Computed values

We ran r2SCAN+rVV10//rev-vdW-DF2 on the formation of MoOBr₂* and H₂O* from MoO(OH)Br₂* and H* on the (001) facet of β-Mo₂N terminated by both molybdenum and nitrogen (remark: the same calculation in rev-vdW-DF2 missed its lab check; the saddle is only one stage's, and another may be higher; DFT didn't follow the whole path) and found that its activation barrier from the separately adsorbed reactants is 2.09 eV.
When interstitial H in HfO2 [Pca21] (charge +1, C1 symmetry, atom: the defect's H, with 1 O and 2 Hf as neighbours) is calculated with r2SCAN, the single-atom (Einstein) wavenumber (stiffest axis, with all other atoms held) is 3466 cm-1, the single-atom (Einstein) wavenumber (middle axis, with all other atoms held) is 948 cm-1 and the single-atom (Einstein) wavenumber (softest axis, with all other atoms held) is 783 cm-1.
When the intermediate in the aqueous cleavage of the Si-N bond of Si(NH2)3-NHCH3 (a cluster model of SiCN) by HF2⁻ (3 further explicit waters, etchant at 1 mol/L, associative path; at this point: adduct) is calculated with ωB97M-V/SMD//B3LYP-D4, the Si-N Wiberg bond order (bond to the leaving group) is 0.40, the intrinsic atomic orbital charge on the central Si is 1.76 e, the intrinsic atomic orbital charge on the leaving N is -0.63 e and the Si-F Wiberg bond order (new bond) is 0.48.
When the gas-phase dissociative ionization e⁻ + ZnEt2(OH2) → ZnEt2⁺ + H2O + 2 e⁻ is calculated with r2SCAN-D4//ωB97X-D3(BJ) (remark: not checked against measurements), the thermochemical threshold energy at 0 K is 8.05 eV.
When Mo₆₅O₃₅ in amorphous form (melt-quenched) is calculated with r2SCAN on PBEsol geometries (remark: a learned potential made the glass), the rough share of the projected density of states at the Fermi level (on Mo) is 94 % and the rough share of the projected density of states at the Fermi level (on O) is 6 %.
When an O atom (bonded to 1 Ga and 3 Zn; 3.85 Å from the defect) at interstitial H (charge -1; as H on metal; nearest metals Zn at 1.6 Å, Zn at 1.7 Å, Ga at 2.3 Å, Zn at 2.8 Å and In at 3.1 Å) in amorphous In-Ga-Zn-O (In:Ga:Zn = 1:3:6) is calculated with r2SCAN (remark: not checked against measurements; a learned potential made the glass; usually not the lowest form at this charge; without the cell's charged background, about 0.2 eV higher per unit of positive charge; with the core hole its sign may differ), the initial-state O 1s binding-energy shift (relative to its element's mean in the defect-free film) is 0.09 eV and the initial-state O 1s binding-energy shift (relative to the same atom without the defect) is -0.16 eV.
When Bi on Hf's site in HfSiO4 [I41/amd] is calculated with HSE06, the distance from the Bi atom to its nearest neighbour, O (charge +1) is 2.12 Å, the displacement of the Bi atom from the lattice site (charge +1) is 0.00 Å, the distance from the Bi atom to its nearest neighbour, O (charge 0) is 2.20 Å, the displacement of the Bi atom from the lattice site (charge 0) is 0.00 Å, the distance from the Bi atom to its nearest neighbour, O (charge -1) is 2.26 Å and the displacement of the Bi atom from the lattice site (charge -1) is 0.00 Å.
When O migration by the interstitial mechanism in TaN [P-6m2] (in the fastest direction, along [001]) is calculated with r2SCAN+rVV10 + harmonic transition-state theory on rescaled r2SCAN geometries and vibrations (remark: not checked against measurements; a lower path may have been missed; most of the impurity would be trapped at vacancies, so a measured diffusivity would be lower), the log10 of the diffusivity in m²/s (100 °C) is -62.1, the log10 of the diffusivity in m²/s (400 °C) is -37.1, the log10 of the diffusivity in m²/s (800 °C) is -25.4, the activation energy of diffusion (Arrhenius slope at 400 °C) is 4.17 eV and the log10 of the diffusion prefactor D0 in m²/s (400 °C) is -5.9.
When the reaction Ru(dmbd)(CO)2* + H2 → Ru(dmbd)(CO)2(H2) (which leaves the surface) on β-Si3N4(0001) with 6.0 OH and 6.0 NH per nm², carrying the product of Ru(dmbd)(CO)3 → Ru(dmbd)(CO)2* + CO (1.50 nm² cell) is calculated with ωB97M-V//r2SCAN+rVV10 (remark: not checked against measurements; the slab has a lower form), the reaction energy (from the separated reactants to the adsorbed products) is -0.31 eV, the reaction energy (from the separated reactants to the separated products) is 0.31 eV and the desorption energy of the gaseous product is 0.63 eV.
When the band of the O-H stretch of OH bonded to three Zn (3 modes per cell) at the reacting site before the step O-H* + MoO2Cl2 → O-MoO2Cl* + HCl on (0001) facet of hexagonal wurtzite ZnO hydroxylated to 5.6 bridging OH sites per nm² (1.1 nm² cell) is calculated with PBEsol (remark: such values missed their lab check in r2SCAN+rVV10; the slab has an unscreened polarization field), the harmonic wavenumber (intensity-weighted mean) is 3704 cm-1.
When an In atom (bonded to 6 O; 3.88 Å from the defect) at an O vacancy holding one H (charge +1; as H on metal; the missing O was bonded to 1 In, 1 Ga and 1 Zn; nearest metals Zn at 2.0 Å, Ga at 2.0 Å, In at 2.5 Å, Ga at 2.7 Å and Ga at 3.1 Å) in amorphous-phase InGaZnO₄ is calculated with r2SCAN (remark: not checked against measurements; a learned potential made the glass; without the cell's charged background, about 0.2 eV higher per unit of positive charge; with the core hole its sign may differ), the initial-state In 1s binding-energy shift (relative to its element's mean in the defect-free film) is -0.05 eV and the initial-state In 1s binding-energy shift (relative to the same atom without the defect) is 0.04 eV.
When the gas-phase reaction ZrCl3(OiPr) → ZrCl3(OH) + propene is calculated with transition-state theory on r2SCAN-D4//PBE0-D3(BJ) (remark: not checked against measurements), the log10 of the high-pressure rate constant in s⁻¹ (200 °C) is -9.9, the log10 of the high-pressure rate constant in s⁻¹ (300 °C) is -5.8 and the log10 of the high-pressure rate constant in s⁻¹ (400 °C) is -2.9.
When the Ge-H cleavage reaction between the HF₂⁻ anion and SiGe in aqueous media (cluster model: Ge(SiH₃)(OH)₂-H) (3 further explicit waters, etchant at 1 mol/L, associative path) is calculated with ωB97M-V/C-PCM//B3LYP-D4 (remark: this method missed its lab check; ωB97M-V's barriers for Ge and SiGe are far above those from measured etch rates), the Gibbs energy barrier at 25 °C (largest rise from the reactants or any minimum reached first) is 104.9 kJ/mol and the log10 of the Eyring rate per bond in s⁻¹ (25 °C, 1 mol/L of etchant) is -5.6.
We ran r2SCAN on an In atom (bonded to 5 O; 2.89 Å from the defect) at interstitial H (charge +1; as a hydroxyl; nearest metals In at 2.6 Å, In at 2.8 Å, Ga at 2.8 Å, In at 2.9 Å and Ga at 3.1 Å) in amorphous In-Ga-Zn-O (In:Ga:Zn = 2:1:1) (remark: such values missed their lab check, which had only other elements; a learned potential made the glass) and found that its quadrupole coupling C_Q of ¹¹⁵In is 62 MHz and its field-gradient asymmetry η is 0.72.
When the reaction P-O + H2 → P-H + H-O of one molecule with one P-O bond in P2O5-SiO2 glass with an atomic ratio Si:P of 8:1 (model composition Si₃₂P₄O₇₄) (at one 1.59 Å bond picked as typical, with the attacked P bonded to 4 O, and the leaving O to 2 P at an angle of 133° to the bond, at the transition state) is calculated with r2SCAN+rVV10 (remark: the glass is a bond-switching model; the highest of 2 saddles; the H passes by way of another atom; a higher saddle may lie on the way), the imaginary wavenumber with the rest of the glass held still is 1504 cm-1, the distance from the attacked P to the leaving O is 1.59 Å, the distance from the attacked P to the molecule's attacking H is 1.75 Å, the distance from the molecule's attacking H to the transferred H is 1.08 Å and the distance from the leaving O to the transferred H is 2.52 Å.
When the gas-phase reaction [AlMe2(vinyl)]2 → 2 AlMe2(vinyl) is calculated with a collision-limit estimate on PBE0-D3(BJ) (remark: not checked against measurements), the log10 of an upper bound on the high-pressure rate constant in s⁻¹ (200 °C) is 7.0, the log10 of an upper bound on the high-pressure rate constant in s⁻¹ (300 °C) is 9.3 and the log10 of an upper bound on the high-pressure rate constant in s⁻¹ (400 °C) is 10.9.
We ran r2SCAN on polar orthorhombic ZrO₂ (space group 29) with a cation-site Ge fraction of 6.25% ((111) film at +2% biaxial strain, one quasi-random Zr30Ge2O64 cell, uniform polarization reversal with oxygen crossing the cation planes, through Pbcm) (remark: not checked against measurements; the polar phase is strongly distorted) and found that its switching barrier is 201.1 meV per formula unit, its energy of the reversed state relative to the start, with the dopants left in place is 8.3 meV per formula unit and its spontaneous polarization (half the charge switched along c) is 86.3 μC/cm².
When a pair of neutral S and Ca atoms in vacuum (lowest electronic state found) is calculated with scalar-relativistic r2SCAN, the highest occupied orbital energy (0.45 Å apart) is -2.56 eV, the highest occupied orbital energy (0.5 Å apart) is -2.96 eV, the highest occupied orbital energy (0.6 Å apart) is -3.47 eV, the highest occupied orbital energy (0.7 Å apart) is -4.05 eV, the highest occupied orbital energy (0.8 Å apart) is -4.16 eV and the highest occupied orbital energy (0.9 Å apart) is -2.30 eV.
We ran LC-ωPBE-D3(BJ)/SMD//B3LYP-D4 on the aqueous reaction S(O)2(OH)(OOH) + Si(OH)2(SiH3)2 → H2SO4 + Si(OH)2(SiH3)(OSiH3) (undissociated molecules at 1 mol/L in pure water, no explicit solvent) (remark: checked against only a few measurements) and found that its Gibbs energy of reaction at 25 °C is -560.0 kJ/mol.
We ran r2SCAN+rVV10 on wurtzite GaN with Be on 8.33% of the cation sites and Zr on 8.33% of the cation sites (stress-free, one quasi-random Ga40Be4Zr4N48 cell) and found that its effective coordination number of Ga is 4.0, its mean bond length of Ga is 1.947 Å, its effective coordination number of Be is 4.0, its mean bond length of Be is 1.829 Å, its effective coordination number of Zr is 4.0 and its mean bond length of Zr is 2.049 Å.
When SiF₂ on clean W(110) (coverage 0.88 per nm², intact) is calculated with vdW-DF2, the shortest bond from adsorbate Si to surface W is 2.57 Å.
We ran PBEsol + Boltzmann transport on Hf₂Si (dihafnium silicide) [I4/mcm, No. 140] (remark: the same calculation in r2SCAN missed its lab check) and found that its phonon-limited resistivity at 295 K (along a) is 32.5 μΩ cm, its phonon-limited resistivity at 295 K (along c) is 12.6 μΩ cm and its phonon-limited resistivity at 295 K (averaged over directions) is 21.3 μΩ cm.
We ran r2SCAN+rVV10 on a 3-atom Cu cluster on bare C54-TiSi2(001) (lowest form found, including any reaction with the surface) (remark: may include a change of the surface itself; it reacts with the surface, and a lower structure may well be missing; the thin slab distorts; the surface is metastable, as it has a lower form) and found that its shortest Cu-Cu distance within the cluster is 2.37 Å, its shortest distance to a surface Si atom is 2.23 Å, its net Bader charge on the cluster is -1.29 e, its net Hirshfeld spin moment on the cluster is 0.0 μB and its adhesion energy against the free cluster frozen in this shape (positive if bound) is 8.80 eV.
We ran ωB97X-D3(BJ) on the gas-phase reaction Al(CH3)3 + HOSiH2OSiH2OH → Al(OSiH2OSiH2OH)(CH3)2 + CH4 (second reactant: a molecular model of a pair of neighbouring silanols; surface modeled: silica) (remark: the new group bends back onto the metal, which a surface may not allow) and found that its Al-O distance (new bond in the first product) is 1.75 Å, its Al-O Mayer bond order (new bond in the first product) is 0.94 and its Hirshfeld charge on the Al in the first product is 0.52 e.